crystal; symmetry; system; functional; remark; substitution energy [eV]
Ni2Ge; P63/mmc; As on the Ni site (AsNi) (11-fold site), on 1 of 24 sublattice sites; r²SCAN; doubtful: it includes the strain energy of another functional's geometry; 2.7